Computed values

At the r2SCAN+rVV10 level, C4H14Cl2NO8Sm (P21) shows a K/μ of 2.39, a longitudinal speed of sound of 4.04 km/s, a transverse elastic wave velocity v_t of 2.09 km/s, a mean acoustic wave velocity of 2.34 km/s, a Debye temperature T_D of 323 K and a κ_L,min of 0.98 W/m·K. According to r2SCAN+rVV10 shifted to the HSE06 gap, CsInBiH (P3m1) has an ordinary-ray index of refraction at a wavelength of 589 nm of 3.29 and an index of refraction along c at a wavelength of 589 nm of 2.72. According to r2SCAN, ZrFe4Ga (F-43m, No. 216) has an atomic volume of 13.7 Å^3/atom. According to r2SCAN, Co2Pd (I4/mmm, No. 139) has a magnitude of the Pd quadrupole coupling constant of 47.2 MHz and a frequency of the uppermost Pd NQR line of 14.1 MHz. At the r2SCAN level, Pd2Ag5Au4 (P2/m, No. 10) shows an atomic volume of 17.3 Å^3/atom. At the r2SCAN level, La2CuSn4 (Amm2, No. 38) shows a closest Cu–Sn contact distance of 2.54 Å, a shortest Sn–Sn distance of 2.87 Å and a closest La–Sn contact distance of 3.34 Å. According to r2SCAN, Ce3O3S2 (Pnma, No. 62) has an average QTAIM atomic volume of Ce of 17.7 Å³, an average QTAIM atomic volume of O of 13.6 Å³ and an average QTAIM atomic volume of S of 26.9 Å³. At the r2SCAN level, Ba2Zn5Sn3 (Ibam, No. 72) shows an atomic volume of 24.5 Å^3/atom. At the r2SCAN level, Zr2In3 (Fdd2, No. 43) shows a Zr 4d orbital occupancy per atom of 3.1, a DOS-weighted average of E − E_F over occupied Zr 4d states of -1.47 eV, an In 5s orbital occupancy per atom of 1.1, a DOS-weighted average of E − E_F over occupied In 5s states of -5.80 eV, an In 5p orbital occupancy per atom of 2.2 and a DOS-weighted average of E − E_F over occupied In 5p states of -2.89 eV. At the r2SCAN+U level, Mn3OF5 (P-1) shows an electric field gradient V_zz at O of -9.24 ×10²¹ V/m², an EFG asymmetry (O) of 0.02, a magnitude of the O quadrupole coupling constant of 5.72 MHz and a frequency of the uppermost O NQR line of 1.72 MHz. At the r2SCAN+rVV10 level, Rb3Tb3TeS8 (R-3m, No. 166) shows a valence-band separation E_v1 − E_v2 of 0.51 eV. At the r2SCAN shifted to the HSE06 gap level, Na3Tm2ScSe6 (C2/m, No. 12) shows a long-wavelength limit of the optical refractive index n_∞ of 2.38, an ε_∞ of 5.65, a refractive index at a wavelength of 589 nm of 2.54, a double refraction at long wavelengths of 0.149, a Δn(589 nm) of 0.210 and a lowest photon energy with direct absorption coefficient α_dir ≥ 1 μm⁻¹ of 3.29 eV. According to r2SCAN+rVV10, K2YPuTe4 (P2/m) has an E_f of -1.56 eV/atom. According to r2SCAN, V2Mo2C3 (C2/m, No. 12) has an ε′(633 nm) of 0.82 and an imaginary part of the dielectric function at 633 nm of 22. At the r2SCAN level, RuRh5Al6 (Immm, No. 71) shows a ħω_p (intraband, unscreened) of 4.40 eV, a lowest unscreened intraband plasma energy over electric-field directions of 4.33 eV, an energy of the lowest-lying plasmon of 19.96 eV, a solar absorptance of an opaque sample of 48 %, a fraction of daylight transmitted by a 10-nm-thick film of 28 % and a hyperbolic bandwidth of 0.00 eV. At the r2SCAN level, Sr2CaIrO6 (I4/m, No. 87) shows an in-plane (ab) electron effective mass of 0.56 m₀.